Within r2SCAN+rVV10+SOC, the (010) surface plane of YScTe3 (P21/m, #11) (4.2 Å film) (remark: doubtful: it includes the strain energy of another functional's geometry) is found to have a surface energy per unit area of 0.5 J m⁻². Within r²SCAN, cobalt-site iron (Fe_Co) in CoGa2 (Fddd, #70) (1 in 12) is found to have a density of states within about 0.4 eV of the Fermi energy of 0.496 states/eV per atom, a spin polarization near the Fermi level of -12.99 %, a total spin magnetic moment of the cell of 4.341 Bohr magnetons and a maximum local spin moment of 2.257 Bohr magnetons.